Simulation summary

- Al3IrTa2 in P6_3/mmc, at 16 GPa: optB88-vdW density of states N(E) averaged over approximately EF ± 0.4 eV 0.493 states/eV per atom
- MnVB6 in Cm: SOGGA atomic volume 7.3 Å³/atom
- PtCo3Al4 in P4/mmm: DFT-LDA density of states N(E) averaged over approximately EF ± 0.2 eV 0.324 states/eV per atom
- Ni4Ru3FeTi4Mg4 in P-43m: SG4 density of states N(E) averaged over approximately EF ± 0.4 eV 0.490 states/eV per atom
- AlZr3N in Cmcm, +3% uniaxial strain along [010]: DFT (PBEsol) density of states N(E) averaged over approximately EF ± 0.2 eV 0.655 states/eV per atom, strain energy per atom 7.222 meV atom⁻¹, uniaxial stress σ (positive in tension) 4.286 GPa
- VCo2Ge in Fm-3m: WC magnetization M 0.70 Bohr magnetons per atom
- SiSeS in P-4m2: rev-vdW-DF2 bulk modulus 34 GPa
- CdPb4S3Se2 in I4/mmm, +1.2% uniaxial strain along [001]: DFT (r2SCAN) strain energy per atom 0.974 meV atom⁻¹, uniaxial stress σ (positive in tension) 0.983 GPa